DFT results

A lead-on-gallium substitution in InGaSSe (P$\bar{6}$m2, No. 187) (12.5% Pb) was studied in rVV10 (remark: doubtful: the moment doesn't fit the electron count, so bands are partly filled on this k-mesh), where its cell spin magnetic moment equals 0.556 μB and its maximum local spin moment equals 0.070 μB.
half-Heusler ZrCoSb was studied in DFT-PBE (remark: doubtful), where its one-third of the trace of the high-frequency dielectric tensor equals 18.64 and its direction-averaged n(0) equals 4.317.
Within PBE+D3(BJ), a 2D slab of Bi2SSeTe (R3m, No. 160) (thickness of 3 layers) is found to have a calculated lowest direct bandgap of 0.241 eV.
Within DFT-PBE, a neutral Ni vacancy in Ni3In (Pm-3m) (32-atom cell, Ni-rich) is found to have a defect formation enthalpy ΔH$_{f}$ of 0.86 eV.
Within PBE+D3, the GaAlO$_{3}$(0001) surface (R$\bar{3}$, No. 148) (8.9 Å film) (remark: doubtful: it includes the strain energy of another functional's geometry) is found to have a surface energy σ of 1.67 J/m^2.
An iron-on-cobalt substitution (6-fold site) in YCo$_{5}$ (P6/mmm, No. 191) (10% Fe) was studied in DFT-PBEsol, where its DOS within ~0.4 eV of E$_{F}$ equals 1.253 states/eV per atom, its spin polarization near the Fermi level equals -66.94 %, its cell spin magnetic moment equals 15.42 μB and its maximum local spin moment equals 2.493 μB.
the rock-salt europium monoxide(110) surface (8.8 Å film) was studied in SevenNet-l3i5 (machine-learned potential), where its surface energy σ equals 1.02 J/m^2.
A neutral vacancy on the tellurium sublattice (next to 1 Au and 3 Ga) in AuGaTe$_{2}$ (P3m1, No. 156) (36-atom cell) was studied in DFT (LDA), where its DOS within ~0.4 eV of E$_{F}$ equals 0.304 states/eV per atom.
ThSiO4 (I41/amd) was studied in hybrid DFT (HSE06), where its calculated largest gap near E$_{F}$ equals 6.924 eV and its calculated energy gap between occupied and unoccupied states equals 6.924 eV.
MgSiO3 (Ibam) was studied in SevenNet-0 (machine-learned potential), where its ΔH$_{f}$ equals -2.81 eV atom⁻¹. In experiments on MgSiO3 (Pbca), the formation enthalpy is -1546 kJ/mol (298 K).
Within MEAM (force field), the face-centered cubic zirconium(001) surface (8.9 Å film) is found to have a surface energy σ of 2.53 J/m^2. When Zr (α (hcp), P63/mmc) is measured, the mean surface energy is 1.9 J/m².
the PtPd$_{3}$Ni$_{2}$Si$_{3}$(010) surface (Amm2, No. 38) (5.3 Å film) was studied in DFT (r2SCAN), where its DOS within ~0.2 eV of E$_{F}$ equals 0.298 states/eV per atom.